First-principles data

cubic Ti3InN (Pm-3m, No. 221), -2.4% uniaxial deformation along [001], cell otherwise fixed by DFT-PBEsol -> energy relative to the unstrained cell 5.050 meV/atom, uniaxial stress, positive in tension -5.349 GPa
rhombohedral MgTiH6 (R-3, No. 148) by vdW-DF3-opt1 -> density of states within about 0.2 eV of the Fermi level 0.253 states/eV per atom
tetragonal ordered Hf0.5Zr0.5TiFeRu (P-4m2, No. 115) by DFT-r2SCAN -> volume 15 Å³ per atom
rhombohedral Al6GaP4As3 (R3m, No. 160), ε_biax = -1.6% in the (0001) plane by DFT-PBEsol -> electron effective mass 0.32 electron masses
monoclinic MgGeN2 (magnesium germanium nitride) (Cm, No. 8) by SevenNet-l3i5+D3(BJ) (machine-learned potential) -> formation energy -0.6 eV per atom
CaHgAs (C2/m) by SevenNet-l3i5+D3(BJ) (machine-learned potential) -> shear modulus (Hill average) 13.60 GPa, Young's modulus (Hill average) 37.18 GPa, Poisson's ratio (Hill average) 0.367, longitudinal speed of sound in a polycrystal 3.047 km/s, transverse speed of sound in a polycrystal 1.396 km/s, elastic Debye temperature 160.1 K
cubic YMgAl4 (F-43m, No. 216) by DFT-r2SCAN -> volume 19 Å³ per atom
tetragonal Co2Fe2PtNi3 (I4mm, No. 107) by DFT (LDA) -> magnetic moment 1.4 μB per atom
hexagonal TiCu2Al (P63/mmc, No. 194) by EAM (force field) -> elastic constant C44 18.56 GPa, Poisson's ratio (Hill average) 0.388, longitudinal speed of sound in a polycrystal 4.362 km/s, transverse speed of sound in a polycrystal 1.869 km/s, elastic Debye temperature 252.3 K
tetragonal Ta8N (P42/mnm, No. 136) by DFT-PBEsol -> volume 16 Å³ per atom
TiCu5 (F-43m), +1% uniaxial strain along [110] by r2SCAN+D3(BJ) -> density of states within about 0.2 eV of the Fermi level 0.664 states/eV per atom, energy relative to the unstrained cell 0.754 meV/atom, uniaxial stress, positive in tension 1.968 GPa
SrLaPt2P2 (P-3m1) by DFT-PBEsol -> density of states within about 0.2 eV of the Fermi level 0.222 states/eV per atom, shear modulus (Hill average) 47.51 GPa, Young's modulus (Hill average) 124.2 GPa, elastic constant C11 210.3 GPa, elastic constant C12 116.5 GPa, elastic constant C13 56.95 GPa
Cr2HgN (Pmmn) by PET-OMat-S (machine-learned potential) (remark: without LO-TO splitting) -> highest zone-center phonon 550 cm⁻¹
AgYTe2 (I-42d) by SCAN (remark: doubtful: it includes the strain energy of another functional's geometry) -> formation energy -0.8 eV per atom
hexagonal Hf3Cu4SiGe (P-6, No. 174) by PET-OMAD-S (machine-learned potential) -> volume 15 Å³ per atom
monoclinic PdPtB (Cm, No. 8) by vdW-DF-cx (remark: doubtful: it includes the strain energy of another functional's geometry) -> energy relative to the Pmn21 order 1.389 meV/atom